Calculated properties

Q: What does RPBE//rev-vdW-DF2 give for IrCp(CO)2 adsorbed on Ir(211) precovered with 5.5 H per nm² (surface cell area 1.82 nm²) (remark: the same calculation in rev-vdW-DF2 missed its lab check on clean surfaces; an adsorbate's ring lies on the surface, and has nearly left its metal)?
A: The E_ad (negative = bound) is -1.15 eV.

Q: What does optB88-vdW//rev-vdW-DF2 give for the WCl5 adsorbate on a tetragonal WSi2(112) slab with Si termination and a pre-existing I adlayer of 5.6 atoms nm⁻² (surface cell area 1.24 nm²) (remark: the same calculation in rev-vdW-DF2 missed its lab check on clean surfaces; the surface itself rearranges; the layer rearranges into a higher form than its reference, and a lower one may exist; the layer has a lower arrangement that the search missed; may include a further rebuilding of the surface)?
A: The E_ad (negative = bound) is -0.68 eV.

Task: estimate the rev-vdW-DF2 result for CH2CF2 adsorbed on Rh(100) (remark: this method missed its lab check).
Answer: E_ad (negative = bound) -1.40 eV and formation energy w.r.t. CH4(g) + HF(g) + H2(g) 2.33 eV

Task: estimate the RPBE-D3//r²SCAN+rVV10 result for aniline adsorbed on hydroxylated α-Al2O3(0001), with 5.1 terminal OH and 5.1 bridging OH per nm² (molecular adsorption, coverage 0.73 nm⁻²) (remark: not checked against measurements; at best metastable, as a reacted form is lower in r2SCAN+rVV10; a bond of the surface opens).
Answer: energy of adsorption, negative when adsorption is favorable -1.09 eV

Task: estimate the r²SCAN+rVV10//rev-vdW-DF2 result for N2O adsorbed on Mo(110) precovered with 10.7 O per nm² (1.12 nm² cell) (remark: the same calculation in rev-vdW-DF2 missed its lab check on clean surfaces; the layer rearranges into a higher form than its reference, and a lower one may exist; an adsorbed state may be short-lived; it may split as it lands; the layer has a lower arrangement that the search missed).
Answer: E_ad (negative = bound) -1.93 eV

Task: estimate the rev-vdW-DF2 result for AlCl3 adsorbed on Al-terminated RuAl(100) precovered with 1.9 dmbd per nm² (1.61 nm² cell, dmbd: 2,3-dimethylbutadiene) (remark: this method missed its lab check on clean surfaces).
Answer: E_ad (negative = bound) -2.50 eV

Q: What does rev-vdW-DF2 give for SiHCl3 adsorbed on Si-terminated tetragonal MoSi2(112) precovered with 4.0 N(CH3)2 per nm² (1.24 nm² cell) (remark: this method missed its lab check on clean surfaces)?
A: The E_ad (negative = bound) is -0.31 eV and the shift in adsorption energy vs. the clean surface (positive if weaker) is 0.09 eV.

Task: estimate the HSE06-D3//r²SCAN+rVV10 result for AlMe2(OiPr) adsorbed on 4H-SiC(0001), with one H on each top Si atom (molecular adsorption, coverage 1.02 nm⁻²) (remark: not checked against measurements; counts from the monomer, though the vapour can be largely dimers).
Answer: energy of adsorption, negative when adsorption is favorable -0.66 eV

Task: estimate the HSE06-D3//r²SCAN+rVV10 result for TaCl5 on Ge(100)-(2×1) where every dimer carries one OH on one atom and one H on the other, the OH always on the same side of the row (molecular adsorption, coverage 0.78 nm⁻²) (remark: not checked against measurements; a bond of the surface opens).
Answer: energy of adsorption, negative when adsorption is favorable -2.12 eV

Task: estimate the optB88-vdW//rev-vdW-DF2 result for (CH3)2NNH2 adsorbed on Ru(0001) precovered with 1,5-cyclooctadiene at 1.3 molecules per nm² (1.59 nm² cell, cod: 1,5-cyclooctadiene) (remark: the same calculation in rev-vdW-DF2 missed its lab check on clean surfaces).
Answer: E_ad (negative = bound) -1.46 eV

Q: What does HSE06-D3//r²SCAN+rVV10 give for GeH4 adsorbed on GaN(0001), with NH2 on three in four of the top Ga atoms and NH3 on the rest (coverage 0.95 per nm², intact) (remark: not checked against measurements; the slab has an unscreened polarization field)?
A: The energy of adsorption, negative when adsorption is favorable is -0.26 eV.

Task: estimate the r²SCAN+rVV10//rev-vdW-DF2 result for Al(CH3CH(CH2)CH3)3 adsorbed on Al/Sc-terminated Al3Sc(111) precovered with 3.4 N(CH3)2 per nm² (surface cell area 2.03 nm²) (remark: the same calculation in rev-vdW-DF2 missed its lab check on clean surfaces).
Answer: E_ad (negative = bound) -0.48 eV

Task: estimate the rev-vdW-DF2 result for SiH2Cl2 adsorbed on Si-terminated RhSi(011) (MnP type, axes b < a < c) carrying 8.8 preadsorbed Cl per nm² (surface cell area 1.58 nm²) (remark: this method missed its lab check on clean surfaces).
Answer: E_ad (negative = bound) -0.32 eV

Q: What does vdW-DF2 give for the SiF4 adsorption complex on clean Al(111) (molecular adsorption, coverage 0.91 nm⁻²) (remark: the same calculation in r2SCAN+rVV10 missed its lab check)?
A: The energy of adsorption, negative when adsorption is favorable is -0.22 eV.

Q: What does rev-vdW-DF2 give for Ni(CO)4 on Ni/Si-terminated NiSi(111) with 7.8 preadsorbed Ni atoms/nm² (surface cell area 1.16 nm²) (remark: this method missed its lab check on clean surfaces; an adsorbed state may be short-lived; it may split as it lands)?
A: The E_ad (negative = bound) is -2.62 eV.

Q: What does rev-vdW-DF2 give for TaBr5/TaSi2(10-12) (Si termination, N(CH3)2 precoverage 3.9 nm⁻²) (surface cell area 1.53 nm²) (remark: this method missed its lab check on clean surfaces; it may split as it lands)?
A: The E_ad (negative = bound) is -0.71 eV.

Q: What does rev-vdW-DF2//r²SCAN+rVV10 give for dicobalt hexacarbonyl tert-butylacetylene adsorbed on hydroxylated bixbyite In2O3(111), with 3.4 bridging OH per nm² (molecular adsorption, coverage 0.56 nm⁻²) (remark: not checked against measurements; a bond of the surface opens)?
A: The energy of adsorption, negative when adsorption is favorable is -0.77 eV.

Q: What does ωB97M-V//r²SCAN+rVV10 give for EtSH adsorbed on fluorinated MgO(111), with 13.1 bridging F per nm² (molecular adsorption, coverage 1.09 nm⁻²) (remark: not checked against measurements)?
A: The energy of adsorption, negative when adsorption is favorable is -0.27 eV.

Q: What does rev-vdW-DF2//r²SCAN+rVV10 give for O3 adsorbed on bare rutile-phase GeO2(110) (molecular adsorption, coverage 0.93 nm⁻²) (remark: depends on the slab's thickness)?
A: The energy of adsorption, negative when adsorption is favorable is -0.67 eV.

Q: What does rev-vdW-DF2//r²SCAN+rVV10 give for atomic N adsorbed on bare anatase TiO2(001) (coverage of 0.78 × 10¹⁴ cm⁻²) (remark: not checked against measurements; the real surface's reconstruction is left out; the surface is metastable, as it has a lower form; a bond of the surface opens)?
A: The energy of adsorption, negative when adsorption is favorable is -3.21 eV and the adsorption energy relative to ½ N2 is 1.95 eV.

Task: estimate the optB88-vdW//rev-vdW-DF2 result for Al(CH3)2Cl on Al-terminated ZrAl3(110) with the ZrAl₃-type (D0₂₃) structure (remark: the same calculation in rev-vdW-DF2 missed its lab check; some starts fell apart, so it may be short-lived).
Answer: E_ad (negative = bound) -1.42 eV and ΔE_f [Al(s), CH4(g), HCl(g), H2(g) reference] -1.49 eV

Task: estimate the RPBE//rev-vdW-DF2 result for atomic F on Mo3Si(110), Si termination, precovered by 5.9 F per nm² (surface cell area 1.35 nm²) (remark: the same calculation in rev-vdW-DF2 missed its lab check on clean surfaces).
Answer: E_ad (negative = bound) -3.78 eV and shift in adsorption energy vs. the clean surface (positive if weaker) 0.92 eV

Q: What does RPBE//rev-vdW-DF2 give for H2 adsorbed on the Si-terminated NiSi2(111) surface pre-covered by 9.5 Cl nm⁻² (surface cell area 1.15 nm²) (remark: the same calculation in rev-vdW-DF2 missed its lab check on clean surfaces; the surface itself rearranges)?
A: The E_ad (negative = bound) is 0.01 eV and the shift in adsorption energy vs. the clean surface (positive if weaker) is -0.01 eV.

Q: What does RPBE-D3//r²SCAN+rVV10 give for ZrCl4 adsorbed on α-cristobalite SiO2(101) with 4.9 OCH3 per nm² (coverage 0.61 per nm², intact) (remark: not checked against measurements; distant slab atoms move, so it may depend on the cell's size)?
A: The energy of adsorption, negative when adsorption is favorable is -0.56 eV.